Simulation summary

silicon-rich hydrogenated amorphous silicon nitride (SiN:H) with 13% H (modelled as Si52N56H16), reaction Si-N + HBr → Si-Br + H-N of one molecule with one Si-N bond, at one 1.73 Å bond picked as typical, with the attacked Si bonded to 1 H and 3 N, and the leaving N to 1 H and 2 Si at angles of 107° and 149° to the bond / r2SCAN+rVV10 (remark: this method missed its lab check on reaction energies; the glass is a bond-switching model; the molecule falls apart with no barrier; the attacked bond doesn't fully break) / Gibbs free energy of reaction at 25 °C with each gas at 1 bar: 0.56 eV / Gibbs free energy of reaction at 400 °C with each gas at 1 bar: 1.17 eV / Gibbs free energy of reaction at 900 °C with each gas at 1 bar: 1.96 eV